First-principles data

transition-state theory on r²SCAN+rVV10 (no better than guessing on published processes) predicts that the initial uptake of MoCl5 after the inhibitor acetylacetone (enol) (100 Pa; a layer with a one-molecule gap in each cell wherever it stays) on surface pair a-Si3N4 (NH2 at 4.3 nm⁻², NH at 4.3 nm⁻²) versus a-SiO2 (OH at 4.1 nm⁻²) (precursor at 10 Pa) (remark: this method missed its lab check on sticking probabilities; first steps on ideal surfaces, not a film's selectivity; one patch of a glass that a learned potential made; the slab has a lower form; this approach missed its lab check on selectivity; uptake on Si3N4 may be too high; uptake on SiO2 may be too low) has a log10 of the uptake rate ratio of Si3N4 to SiO2 at 250 °C of 1.0, a log10 of the uptake rate ratio of Si3N4 to SiO2 at 400 °C of 1.7 and a log10 of the uptake rate ratio of Si3N4 to SiO2 at 550 °C of -4.9.